Calculated properties

* otherwise hydrogen-terminated Si(001) 2x1 surface with rebonded SB-type steps, reaction SiH3CH3(g) → SiH2CH3* + H* (dissociative adsorption) at the two atoms of the upper terrace's last dimer (bare Si and bare Si), 4.73 nm² simulation cell: HSE06-D3(BJ)//r²SCAN+rVV10 with a CCSD(T) cluster correction (remark: r2SCAN+rVV10 missed its lab check on barriers) surface reaction barrier from the adsorbed reactant, E_act 0.25 eV, apparent barrier referenced to separated reactants 0.05 eV, energy barrier of the reverse step 2.27 eV, effective energy barrier (largest climb from any state to any later state on the path) 0.25 eV
* Al (space group Fm-3m, no. 225), unsupported (111) film with a thickness of 1.15 nm, made, 5-atomic-layer slab, ordered N adsorption on the top side at a coverage of 7.3 × 10¹⁴ atoms/cm²: RPBE on rescaled r²SCAN geometries (remark: this method missed its lab check on elements' work functions) mean work function φ (upper and lower surfaces) 3.65 eV
* oxidative addition PtCl2(CO)2(g) + SiH2Cl2(g) → PtH(SiHCl2)Cl2(CO)2(g): PBE0-D3(BJ)//ωB97X-D3(BJ) (remark: the same calculation in ωB97M-V missed its lab check on activation energies) singlet TS enthalpy relative to isolated reactants (T = 298 K) 93.7 kJ mol⁻¹
* free-standing wurtzite (P6_3mc) AlN(10-10) slab with 6 cation layers, under -2% biaxial strain, clean surfaces: r²SCAN+rVV10 (remark: not checked against measurements) vertical distance from cation layer 1 to cation layer 2, counted from the surface and averaged over the upper and lower faces 2.657 Å, vertical distance from cation layer 2 to cation layer 3, counted from the surface and averaged over the upper and lower faces 2.710 Å, vertical distance from cation layer 3 to cation layer 4, counted from the surface and averaged over the upper and lower faces 2.717 Å
* an isolated pair of neutral Cu and Os atoms, lowest electronic state found, head-on collision, by centre-of-mass energy: scalar-relativistic LDA (remark: not checked against measurements) distance of closest approach r_0 at E = 300 eV 0.864 Å, distance of closest approach r_0 at E = 1000 eV 0.653 Å, distance of closest approach r_0 at E = 3000 eV 0.4795 Å
* gas-phase ion-pair formation e⁻ + SnCl(OMe) → SnCl⁺ + OCH3⁻ + e⁻: B2GP-PLYP-D3(BJ)//ωB97X-D3(BJ) (remark: not checked against measurements) thermodynamic threshold energy at 0 K 9.13 eV
* amorphous In-Ga-Zn oxide (In:Ga:Zn = 5:1:6), In atom (bonded to 5 O and 1 H; to 5 O without the defect; 1.90 Å from the defect) at interstitial H (charge -1; as H on metal; nearest metals In at 1.9 Å, In at 1.9 Å, In at 2.8 Å, Zn at 3.0 Å and Zn at 3.2 Å): LAK on r²SCAN geometries (remark: such values missed their lab check, which had only other elements; a learned potential made the glass; usually not the lowest form at this charge; the sign means little, as η is near 1) ¹¹⁵In quadrupolar coupling constant C_Q -94 MHz
* second intermediate in the aqueous cleavage of the Si-N bond of Si(NH2)3-N(CH3)SiH3 (a cluster model of SiCN) by F⁻, 3 further explicit waters, etchant at 1 mol/L, associative path; at this point: adduct: B3LYP-D4/C-PCM Si(central)–N(leaving) bond length 2.079 Å, interatomic distance between Si and F in the new bond 1.732 Å, entering group–reaction centre–leaving group bond angle 177 °
* amorphous-phase InGaZnO4, Zn atom (bonded to 4 O; 3.22 Å from the defect) at an O vacancy holding one H (charge -1; as H on metal; the missing O was bonded to 1 In, 1 Ga and 2 Zn; nearest metals Ga at 1.7 Å, Zn at 2.0 Å, Zn at 2.4 Å, In at 3.1 Å and Ga at 3.2 Å): DFT-r2SCAN (remark: not checked against measurements; a learned potential made the glass; it may ionize in a larger cell; metals trap two of the electrons, and in HSE06 such forms are almost never as stable as charge +1; without the cell's charged background, about 0.2 eV higher per unit of positive charge; with the core hole its sign may differ) initial-state chemical shift of the Zn 1s binding energy from its mean in the defect-free film 0.23 eV, initial-state ΔBE(Zn 1s) vs. the same atom without the defect 0.01 eV
* amorphous SiO2 with 4.1 OH per nm², band of the O-H stretch of hydrogen-bonded OH bonded to Mo and Si (one mode per cell) at the reacting site before the step O-H* + O-MoCl4* → (O)2MoCl3* + HCl (earlier: MoCl5 binds at O-H and loses Cl as HCl), 1.5 nm² cell: rev-vdW-DF2 (remark: such values missed their lab check in r2SCAN+rVV10; one small patch, and a learned potential made the glass) harmonic wavenumber 3108 1/cm
* AuAl2 intermetallic (space group Fm-3m, no. 225), bound H–vacancy pair, with the vacancy on the Al site,, H with 1 Au and 1 Al neighbors, including Al vacancy formation, chemical potentials from gaseous H2 for H and the pure element for Al: RPBE on rescaled r²SCAN geometries (remark: not checked against measurements) solution energy without ZPE correction 1.99 eV, dissolution energy with r2SCAN zero-point correction 2.02 eV
* TiN(001)/a-Ta2O5/TiN(001) stack with 5.2 extra O atoms per nm², O atom (bonded to 2 Ta at 1.86 to 1.92 Å with an angle of 154°; 4.0 Å into the amorphous Ta2O5 from the electrode's outer plane) in a stack: r²SCAN ΔSCF (remark: atoms' shifts narrowly missed their lab check; one small model of the interface; the shift's zero is unsure by a few tenths of an eV) O 1s XPS chemical shift referenced to the average binding energy of amorphous Ta2O5 sites 3 to 5.5 Å from the metal -0.04 eV
* decomposition of surface-bound CO2 to surface-bound CO and O on Mo(110) already carrying 10.7 O adatoms per nm², periodic surface cell of 1.12 square nanometres: RPBE//rev-vdW-DF2 (remark: the layer has a lower arrangement that the search missed; any barrier to entering the layer is left out) TS energy vs. gas-phase reactant 0.70 eV
* BuPO3H2 adsorbed on hydroxylated monoclinic ZrO2(-111), with 4.5 bridging OH per nm², associative (non-dissociative) adsorption at 0.75 nm⁻²: r²SCAN+rVV10 (remark: at best metastable, as a reacted form is lower in r2SCAN+rVV10) surface deformation energy 0.59 eV, molecular deformation energy on adsorption 0.56 eV, interaction energy of the strained adsorbate and surface in the distortion/interaction analysis -3.40 eV, nonlocal dispersion contribution to the adsorption energy -0.41 eV
* β-Si3N4(0001) with 6.0 NH2 and 6.0 NH per nm², Cl atom (bonded to Sn; accepting 2 H bonds from N; one of 4 alike) of intact adsorbed SnCl4, coverage 0.67 per nm²: r²SCAN ΔSCF on r²SCAN+rVV10 geometries (remark: not checked against measurements) Cl 2p3/2 core-level shift (CLS) from the line of Cl bound to Sn in gas-phase SnCl4 -3.53 eV, initial-state Cl 2p3/2 chemical shift referenced to Sn-bonded Cl in the free SnCl4 molecule -2.45 eV, final-state component ΔE_final of the Cl 2p3/2 shift from Cl bonded to Sn in SnCl4 gas -1.08 eV
* bare RuAl (110) substrate, C atom (in C10H9Ru; bonded to H, 2 C and Ru; one of 6 alike) of reacted RuCp2 (split into C10H9Ru (on Al and Ru) and H (on Ru)), θ = 1.00 nm⁻²: r²SCAN on r²SCAN+rVV10 geometries (remark: other products may be lower) Bader atomic charge q(C) in the electronic ground state -0.18 e, Bader charge on C in the core-hole state, including the charge of the hole -1.22 e, number of electrons gained by the adsorbate on core-hole formation from Bader analysis, which overestimates the charge transfer 0.85, spread of initial-state C 1s binding-energy shifts over like sites (maximum minus minimum) 0.49 eV
* Cr substituting for Mo adjacent to V_Se in free-standing monolayer 2H-MoSe2: DFT-HSE06 (remark: a hybrid suits the metal reservoir poorly; not checked against measurements) formation energy when neutral (from bcc Cr, bcc Mo and solid Se) 3.83 eV
* amorphous In-Ga-O with In:Ga = 1:1, O atom (bonded to 3 In and 1 Ga at 1.82 to 2.39 Å), pristine structure from quench run 2: r²SCAN with semicore states (remark: such values missed their lab check; a learned potential made the glass; the sign means little, as η is near 1) C_Q (e²qQ/h) of ¹⁷O -1.58 MHz
* Ru (space group P63/mmc, no. 194), F–vacancy complex, F neighboring 3 Ru, incl. vacancy formation, μ_F from HF with H2 as product: DFT-r2SCAN (remark: not checked against measurements) solution energy without ZPE correction 4.50 eV, dissolution energy including zero-point vibrational energy 4.43 eV
* VSi2 (space group P6222), (11-21) surface, outer planes as cut: VSi2/Si/VSi/VSi2 at depths of 0.0/1.4/1.5/1.8 Å: r²SCAN+rVV10//rev-vdW-DF2 (remark: not checked against measurements) electron work function 4.51 eV [observed: VSi2 (P6222): work function = 3.2 eV (298 K)]
* polar o-HfO2 with 3.12% of the cations replaced by Sr and 1.56% of the O sites left vacant as compensation, (111) epitaxial film, -3% biaxial strain, alloy modeled by one Hf31SrO63 SQS, polarization reversal of 32 formula units along the lowest path found without constraints: DFT-r2SCAN (remark: not checked against measurements; the path passes a structure below both polar states) polarization switching barrier 23.2 meV per formula unit
* gas-phase reaction Si(CH3)3(OCH3) + Si(OH)(CH3)(OSiH3)2 → Si(CH3)(OSiH3)2(OSi(CH3)3) + CH3OH, second reactant: a molecular model of a silanol beside a methyl; surface modeled: a low-k organosilicate: PBE0-D3(BJ)//ωB97X-D3(BJ) (remark: not checked against measurements) singlet TS enthalpy relative to isolated reactants (T = 298 K) 88.6 kJ mol⁻¹
* the gas-phase dissociative electron attachment e⁻ + SiCpMe3 → SiMe3 + Cp⁻: B2GP-PLYP-D3(BJ)//ωB97X-D3(BJ) (remark: not checked against measurements) thermodynamic threshold energy at 0 K 1.42 eV
* H2O adsorbed on Ir(111), with a quarter layer of O in fcc hollows (2×2), coverage 0.98 per nm², intact: vdW-DF2 minimum O-Ir distance between adsorbate O and surface Ir 2.42 Å
* vacuum-separated HfO2 (100) slab containing 3 cation layers and constructed from the monoclinic structure (space group P21/c), uncovered surfaces: HSE06 on r²SCAN+rVV10 geometries (remark: not checked against measurements; it may have no barrier to the lower form; only metastable; the k-mesh can miss a band edge) χ (from bulk CBM, face with higher E_vac) 3.18 eV, electron affinity χ of the lower-E_vac face, referenced to the bulk conduction band minimum 1.98 eV
* bare W(110), reaction [C4H12NSi]* + HfCp(NMe2)3 → NMe2* + [C4H12NSi]Hf(C5H5)(NMe2)2* (HfCp(NMe2)3 = (cyclopentadienyl)tris(dimethylamido)hafnium) at a full inhibitor layer of bis(dimethylamino)dimethylsilane (bound by SiMe2(NMe2)2 → SiC4H12N* + C2H6N*; 1.3 per nm²), 1.48 nm² cell: optB88-vdW//r²SCAN+rVV10 (remark: not checked against measurements; from a constrained structure, not a true saddle) transition-state energy referenced to the reactants at infinite separation 3.22 eV, E_TS − E_IS, with the adsorbed state as initial state (IS) 4.12 eV
* dimerized (100) surface of Si0.5Ge0.5 with (2×1) periodicity and one hydrogen atom adsorbed on each dimer atom, F atom (bonded to Si of the surface) of reacted NF3 (split into F2N (on Ge) and F (on Si)), θ = 0.82 nm⁻²: r²SCAN ΔSCF on r²SCAN+rVV10 geometries (remark: not checked against measurements; one random arrangement of the alloy; other products may be lower) F 1s core-level shift (CLS) from the line of F bound to N in gas-phase NF3 -4.49 eV, initial-state F 1s chemical shift referenced to N-bonded F in the free NF3 molecule -2.37 eV, final-state component ΔE_final of the F 1s shift from F bonded to N in NF3 gas -2.12 eV
* a regular O atom near the interface of amorphous Al2O3 on ZnO(11-20), 2.1 Å into the amorphous Al2O3 from interface 1, total charge +1, reaction: O-H → H on another O, sought towards the channel's middle: DFT-r2SCAN (remark: one path at one site in one model; the bonds that change differ from those named; not checked against measurements) ΔE‡ (forward) 1.55 eV, E_TS − E_FS 1.62 eV, reaction energy ΔE_r (E_FS − E_IS) -0.07 eV
* m-phase ZrO2 (P21/c) containing strontium at 3.12% and tungsten at 3.12% of all cations, relaxed lattice parameters and positions (zero stress), one Zr30SrWO64 SQS, no configurational averaging: DFT-PBEsol (remark: not checked against measurements) shortest edge length of the pseudo-cubic unit cell 5.139 Å, length of the middle pseudocubic axis 5.223 Å, longest edge of the pseudocubic cell 5.292 Å
* freestanding (111)-oriented Hf0.5Zr0.5O2 thin film 5 cation layers thick, cut from the ferroelectric orthorhombic Pca2_1 phase, polar c axis, alternating Hf and Zr planes, 4 O adsorbed as peroxide on each surface per 45 Å² cell: one-shot HSE06 on r²SCAN+rVV10 orbitals and geometries (remark: not checked against measurements) ΔE_bulk of the parent phase relative to the m-phase (P21/c) 66.1 meV per cation, change in ionization potential relative to the bare film (from the bulk VBM, averaged over both surfaces) 0.71 eV
* zinc oxide ZnO, substitutional phosphorus impurity at the oxygen site, most stable geometry for each charge state: DFT-r2SCAN (remark: not checked against measurements) minimum principal component of the elastic dipole tensor for q = 0 (positive = expansive) 10.3 eV, median of the three elastic dipole tensor eigenvalues for the defect with charge 0 (positive when the crystal tends to expand) 13.1 eV, maximum eigenvalue of the elastic dipole tensor P_ij for q = 0 (positive = expansive) 13.2 eV
* F–H bond scission of HF* to F* + H* over Rh(211): harmonic transition-state theory on r²SCAN+rVV10//rev-vdW-DF2 (remark: the same calculation in rev-vdW-DF2 missed its lab check on barriers; the slab's lower magnetic state isn't used) decadic logarithm of the forward rate coefficient in s⁻¹ at 200 °C 10.3, decadic logarithm of the forward rate coefficient in s⁻¹ at 300 °C 10.7, decadic logarithm of the forward rate coefficient in s⁻¹ at 400 °C 10.9, log10(k_rev/s⁻¹) at 300 °C, per site at unit coverages 4.1, base-10 logarithm of the reactive sticking coefficient at 300 °C -0.2